First-principles data

With r²SCAN, we obtain for iodine replacing sulfur (site 3 of 3) in orthorhombic Cd6S5Se in Pmmm (1 in 20) a unit cell dimension a of 3.909 Å, a b-axis lattice constant of 5.532 Å, a c-axis lattice parameter of 11.73 Å, a mean distance between the dopant and its 6 nearest neighbours of 3.011 Å and an atomic volume change ΔΩ/Ω_0 of 1.983 %. With PBEsol, we obtain for a (10-10) slab of rhombohedral barium palladium germanide (BaPd2Ge) in R-3m (12.6 Å film) a mean density of states in a window of roughly ±0.2 eV centred on E_F of 0.553 states/eV per atom. Calculations on monoclinic magnesium cadmium telluride (MgCd5Te6) in P2 with LMBJ yield a calculated largest gap near E_F of 1.948 eV and a calculated HOMO-LUMO energy gap ΔE_HL of 1.948 eV. Calculations on CsKLiAlH6 in F-43m with HSE06 (remark: doubtful: the cell and its end members may not have kept one structure) yield an E_mix (ref. K2LiAlH6 and Cs2LiAlH6, both Fm-3m) of 16.66 meV atom⁻¹. Calculations on hexagonal intermetallic Ta3NbCr3 in P-6m2 with r²SCAN yield a density ρ of 12.21 g/cc, a mean NN distance of 2.589 Å, a unit cell dimension a of 4.865 Å, a c-axis lattice parameter of 5.252 Å, an average nearest-neighbor distance around Ta (CN = 14) of 2.921 Å and an average nearest-neighbor distance around Nb (CN = 14) of 2.985 Å. With r²SCAN, we obtain for tetragonal In2GaPSb2 in I-4m2 a unit cell dimension a of 4.387 Å, a c-axis lattice parameter of 18.57 Å, a density ρ of 5.333 g/cc, a mean NN distance of 2.632 Å and a closest atom–atom distance of 2.606 Å. With r²SCAN, we obtain for a (001) slab of orthorhombic Sc2SbSe in Pnma (6.7 Å film) a mean NN distance of 2.582 Å, a z_max − z_min of the slab's atomic positions of 5.551 Å and a closest atom–atom distance of 2.464 Å. With HSE06+D3(BJ), we obtain for rhombohedral scandium indium selenide (ScIn2Se4) in R-3m a mean density of states in a window of roughly ±0.2 eV centred on E_F of 0.432 states/eV per atom.